Simulation summary

- Ni2Si (space group Pmmn), (010) surface, 5.6 Å film: HSE06 calculated electronic band gap 0.00 eV; vs observed: bulk Ni2Si (Pnma): band gap = 0 eV (metallic, no gap)
- AlCoRh$_{2}$ (space group Fm$\bar{3}$m), (110) face, film thickness 6.3 Å: PBEsol+SOC calculated electronic band gap 0.00 eV
- CuSrAs, slab cut parallel to the (11$\bar{2}$0) plane, thickness ≈ 8 Å, indices referred to the ordered cell, P substituted for the outermost As: HISS calculated electronic band gap 1.16 eV
- CaRh2GaSi (space group P4/nmm), (100) surface, 4.1 Å film: SOGGA calculated electronic band gap 0.00 eV
- Sr2TeS (space group P4/mmm): HSE06@PBE calculated electronic band gap 2.69 eV
- rock-salt ZrN (space group Fm-3m), (110) surface, 9.7 Å film: optB86b-vdW calculated electronic band gap 0.00 eV; vs observed: bulk ZrN (NaCl type, Fm-3m): band gap = 0 eV (a metal, no gap)
- ordered LaSe$_{0.5}$S$_{1.5}$ (space group Imm2): PBEsol calculated electronic band gap 1.21 eV
- ordered Cd$_{0.75}$Hg$_{0.25}$S$_{0.5}$Te$_{0.5}$ (space group P3m1), (11$\bar{2}$0) face, film thickness 6.5 Å: r2SCAN calculated electronic band gap 1.94 eV
- ordered Cd$_{0.75}$Hg$_{0.25}$Se (space group Cm): r2SCAN calculated electronic band gap 0.42 eV
- ordered LaP$_{0.5}$As$_{0.5}$ (space group P4/mmm): HSE06 (remark: doubtful: the gap is so narrow that the bands may be crossed or inverted) calculated electronic band gap 0.09 eV
- ordered Mg$_{0.5}$Zn$_{0.5}$Pb$_{2}$Sn$_{2}$Te$_{5}$ (space group Pm): SOGGA11-X calculated electronic band gap 1.55 eV
- alpha′-InAg$_{3}$ (space group Pm$\bar{3}$m): BEEF-vdW calculated electronic band gap 0.00 eV
- ordered Mg$_{0.5}$Hg$_{0.5}$S, slab cut parallel to the (010) plane, thickness ≈ 9 Å, indices referred to the ordered cell, Zn substituted for the outermost Hg: HSE06 calculated electronic band gap 2.91 eV
- ordered RbAlSe$_{1.5}$S$_{0.5}$ (space group Pm): HSE06 calculated electronic band gap 3.68 eV
- CdK$_{2}$Cl$_{2}$Br$_{2}$ (space group I4/mmm): r2SCAN calculated electronic band gap 3.43 eV
- IrP$_{2}$ (space group P2$_{1}$/c), (010) face, film thickness 8.7 Å: HISS calculated electronic band gap 0.00 eV; vs observed: bulk IrP2 (arsenopyrite, P21/c): optical gap = 1.0 eV (powder, 295 K, approximate, diffuse reflectance)
- Al$_{2}$Sc$_{6}$O (space group Fm$\bar{3}$m), (111) face, film thickness 20.2 Å: HSE06 calculated electronic band gap 0.00 eV
- ZnTiZr$_{4}$ (space group Cmmm), (100) face, film thickness 10.8 Å: HSE06 calculated electronic band gap 0.00 eV
- Sc$_{6}$CN$_{2}$ (space group C2/m), (100) face, film thickness 20.6 Å: HSE06 calculated electronic band gap 0.00 eV
- Pt5Al (space group Cmmm): PBEsol calculated electronic band gap 0.00 eV
- GaCrSe$_{3}$ (space group P2$_{1}$/m), 2D sheet, layer count 1: HSE06 calculated electronic band gap 1.47 eV
- ordered ZrCuAl$_{0.25}$Ga$_{0.75}$ (space group P$\bar{4}$3m): r2SCAN calculated electronic band gap 0.00 eV
- Zn$_{4}$Au$_{2}$Mg$_{3}$ (space group C2/m), (010) face, film thickness 4.3 Å: HSE06 calculated electronic band gap 0.00 eV
- Al$_{4}$Ni (space group I4/mmm), (110) face, film thickness 7.8 Å: SOGGA calculated electronic band gap 0.00 eV